Formula, Space group, Case, Functional, Remark, Result
PbSnZnSe3, "I4mm, #107", under 3 GPa, r2SCAN+rVV10, "doubtful: the average over energy may be far from the value at the Fermi level itself, and can even change the other way", mean density of states in a window of roughly ±0.2 eV centred on EF 0.101 states/eV per atom
MnFe4PdNi2, "Pmmm, #47", -, DFT-PBEsol, -, mean density of states in a window of roughly ±0.2 eV centred on EF 0.903 states/eV per atom; near-EF spin polarization -45.89 %; largest on-site spin moment 3.175 μB
PtNO2F6, "Cmmm, #65", under 8 GPa, DFT (LDA), -, mean density of states in a window of roughly ±0.2 eV centred on EF 0.784 states/eV per atom; largest on-site spin moment 0.001 μB
RuCoAg2Al6, P3m1, -3.6% biaxial strain in the (10-10) plane, HSEsol+SOC, -, mean density of states in a window of roughly ±0.2 eV centred on EF 0.271 states/eV per atom; energy relative to the unstrained structure 34.00 meV/atom; ⟨σ∥⟩ (tension positive) -10.02 GPa
VIrCoSn, "F-43m, #216", with the lattice vectors of MnIrCoSn, DFT-PBEsol, -, mean density of states in a window of roughly ±0.2 eV centred on EF 0.989 states/eV per atom; average band velocity magnitude at EF 1.583 10⁵ m/s; near-EF spin polarization 36.55 %; largest on-site spin moment 1.362 μB
TaMo2CN2, "P3m1, #156", -, DFT (LDA), -, mean density of states in a window of roughly ±0.2 eV centred on EF 0.346 states/eV per atom
Ge2MnTe4, "R-3m, #166", -, v2-sregTM, -, mean density of states in a window of roughly ±0.2 eV centred on EF 0.413 states/eV per atom; near-EF spin polarization 65.11 %; largest on-site spin moment 3.602 μB
CaFe2Si2, I4/mmm, at 2 GPa, DFT-r2SCAN, -, mean density of states in a window of roughly ±0.2 eV centred on EF 0.416 states/eV per atom; near-EF spin polarization 47.07 %; largest on-site spin moment 2.211 μB
PrFeSi, "P4/nmm, #129", -, r2SCAN-L, -, mean density of states in a window of roughly ±0.2 eV centred on EF 0.928 states/eV per atom
SrIr2P2, "I4/mmm, #139", +1.5% uniaxial strain parallel to [110], rSCAN, -, mean density of states in a window of roughly ±0.2 eV centred on EF 0.380 states/eV per atom
ordered Hf3Ge0.5Si0.5, "Pm-3, #200", -, DFT-HSE06, -, mean density of states in a window of roughly ±0.2 eV centred on EF 0.908 states/eV per atom; Voigt–Reuss–Hill shear modulus 51.35 GPa; aggregate Young's modulus Y (VRH) 134.8 GPa; elastic constant C11 237.0 GPa; elastic constant C12 61.48 GPa; elastic constant C44 35.32 GPa
V2Pd3Pt3, Pmmm, on the lattice of Nb2Pd3Pt3, DFT-r2SCAN, -, mean density of states in a window of roughly ±0.2 eV centred on EF 0.844 states/eV per atom; near-EF spin polarization 45.53 %; largest on-site spin moment 1.588 μB
Pt4B, "R-3m, #166", -, SCAN, -, mean density of states in a window of roughly ±0.2 eV centred on EF 0.578 states/eV per atom
Hf2SnC MAX phase, "P63/mmc, #194", -, DFT-PBEsol, -, mean density of states in a window of roughly ±0.2 eV centred on EF 0.375 states/eV per atom
Y2Ir6Al, "C2/m, #12", -, DFT-PBEsol, -, mean density of states in a window of roughly ±0.2 eV centred on EF 0.719 states/eV per atom
Ta3WO6, "R3, #146", -, DFT-PBEsol, -, mean density of states in a window of roughly ±0.2 eV centred on EF 0.551 states/eV per atom
CdSnSSe, "Pmm2, #25", -, DFT-HSE06, -, mean density of states in a window of roughly ±0.2 eV centred on EF 0.110 states/eV per atom
Sc4CSb2, I4/mmm, -, DFT-HSE06, -, mean density of states in a window of roughly ±0.2 eV centred on EF 0.731 states/eV per atom; Voigt–Reuss–Hill shear modulus 46.30 GPa; aggregate Young's modulus Y (VRH) 117.7 GPa; elastic constant C11 180.4 GPa; elastic constant C12 27.49 GPa; elastic constant C13 40.61 GPa
Ta6Mo, I4/mmm, at 6 GPa, OFR2, -, mean density of states in a window of roughly ±0.2 eV centred on EF 1.140 states/eV per atom
GdCoSn2, Cmmm, -, DFT-PBEsol, -, mean density of states in a window of roughly ±0.2 eV centred on EF 0.633 states/eV per atom; near-EF spin polarization -15.15 %; largest on-site spin moment 6.769 μB
Fe3Ni5, "R-3m, #166", under 5 GPa, DFT-r2SCAN, -, mean density of states in a window of roughly ±0.2 eV centred on EF 0.795 states/eV per atom; near-EF spin polarization -65.49 %; largest on-site spin moment 2.885 μB
Y4Ru4Ga, "C2/m, #12", -, DFT-HSE06, -, mean density of states in a window of roughly ±0.2 eV centred on EF 0.524 states/eV per atom
CoNi3Au3In3, "P3m1, #156", -, vdW-DF-C09, -, mean density of states in a window of roughly ±0.2 eV centred on EF 0.738 states/eV per atom; near-EF spin polarization -17.30 %; largest on-site spin moment 0.599 μB
MoB, I41/amd, -, DFT (LDA), -, mean density of states in a window of roughly ±0.2 eV centred on EF 0.320 states/eV per atom